We ran r²SCAN on Ba3Sc2V2As2O5 [I4/mmm] and found that its computed lowest direct bandgap is 0.43 eV and its computed Eg (with SOC) is 0.43 eV.
When the (331) surface of FePd6Pt [Fm-3m] is calculated with r²SCAN, the surface formation energy is 1.8 J m⁻².
When Pd12GeSi5 [P-62m] is calculated with PBEsol, the bulk modulus K is 198 GPa.
We ran r²SCAN on Al7C [P3] and found that its ρ_calc is 2.79 g/cm^3, its formation energy with respect to competing phases is 56 meV per atom, its cohesive energy is 4.10 eV per atom and its total DOS at the Fermi energy is 0.28 per eV per atom.
We ran r²SCAN on the (001) surface of TaRhCu [Cmcm] and found that its work function Φ is 4.9 eV.
We ran vdW-DF3-opt2 on Sb2Te2S [Pnma] and found that its average volume per atom is 31 Å³ per atom.
When Hf3Cr3Si3H2 [Pmmn] is calculated with r²SCAN, the average volume per atom is 13 Å³ per atom.
When YV5Co3 [Pmma] is calculated with r²SCAN, the ρ_calc is 6.69 g/cm^3, the formation energy with respect to competing phases is 68 meV per atom, the cohesive energy is 4.71 eV per atom and the total DOS at the Fermi energy is 0.64 per eV per atom.
We ran r²SCAN on the (100) surface of K2NiP [Cmcm] and found that its surface formation energy is 0.3 J m⁻².
We ran HSE06 on NaSbF6 [R-3] and found that its computed lowest direct bandgap is 7.81 eV.
When ScVO(PO4) [C2/c] is calculated with r²SCAN+U, the net magnetic moment μ is 0.0 μ_B/atom.
When SrV3NSe4 [P-1] is calculated with r²SCAN, the net magnetic moment μ is 0.0 μ_B/atom.
We ran PBEsol on MnPd4Ag [P4/mmm] and found that its average volume per atom is 15 Å³ per atom.
When the (071) surface of Mn2Fe2AlB4 [Immm] is calculated with PBEsol, the surface formation energy is 2.7 J m⁻².
When K4Fe3BO8 [Cc] is calculated with r²SCAN+U, the formation energy from the elements is -1.9 eV per atom.
When Ca3PtAs2 [Pnma] is calculated with r²SCAN, the net magnetic moment μ is 0.0 μ_B/atom.
We ran r²SCAN on RbKLiAlH6 [R-3m] and found that its average volume per atom is 13 Å³ per atom.
When SrCoPdP2 [Cmme] is calculated with r²SCAN, the ρ_calc is 5.84 g/cm^3, the cohesive energy is 4.31 eV per atom and the total DOS at the Fermi energy is 0.473 per eV per atom.
When Sr2HgSn [Fm-3m] is calculated with r²SCAN+rVV10, the net magnetic moment μ is 0.0 μ_B/atom.
When the (0001) surface of LiBC [P-6m2] is calculated with r²SCAN, the work function Φ is 1.9 eV.
When V7Co5H10 [P4/mmm] is calculated with r²SCAN, the formation energy from the elements is -0.1 eV per atom.
We ran diffusion Monte Carlo on cohesion (with LDA's fixed nodes) on MgBe8C3N2 [P-3m1] and found that its E_coh (DMC) is 4.98 eV per atom.
We ran diffusion Monte Carlo on cohesion (with LDA's fixed nodes, against r²SCAN) on CaMg2N2 [P-3m1] and found that its ΔE_coh (DMC − DFT) is -0.12 eV per atom.
We ran r²SCAN+rVV10 on AgGaNb2S5 [C2] and found that its formation energy from the elements is -0.9 eV per atom.
We ran r²SCAN on Zr10CdZn9Sn5 [Cm] (NSP calculation) and found that its computed E_gap is 0.0 eV.
We ran r²SCAN on Li2Nb3O3 [Pmma] and found that its net magnetic moment μ is 0.0 μ_B/atom.
We ran r²SCAN on the (210) surface of full-Heusler Fe2NbAl [Fm-3m] (NSP calculation) and found that its surface formation energy is 3.4 J m⁻².
When Ca3N2 [P63/mmc] is calculated with a fit to the RPA's screening (on r²SCAN's bands), the inverse screening radius is 1.26 Å⁻¹.
When the (10-10) surface of BaSrRuNbO6 [P63/mmc] is calculated with r²SCAN, the work function Φ is 3.4 eV.
We ran r²SCAN+U on Ni3HfO5 [Pmma] and found that its formation energy from the elements is -2.1 eV per atom.
When ScVN2 [I41/amd] is calculated with r²SCAN, the largest atom-resolved magnetic moment is 1.28 Bohr magnetons, the μ_0M_s is 0.00 T, the spin polarization ratio at the Fermi energy (absolute value) is 0.00 % and the E(lowest non-FM order) − E(FM) is -141 meV per magnetic atom.
We ran AMSET (on r²SCAN's bands) on Zn2InPTe2 [Imm2] (light: sun, lifetime: 1, gap: HSE06, bands: semilocal) and found that its electron mobility μn in the solar cell is 848.5 cm² V⁻¹ s⁻¹ and its hole mobility in the cell is 123.3 cm² V⁻¹ s⁻¹.